{"compound": "Mg-La-Zn compound Mg2LaZn2", "space_group": "#139", "system": "(100) face, 6.5 Å film", "method": "r2SCAN+SOC", "density of states within about 0.2 eV of the Fermi level [states/eV per atom]": 0.757}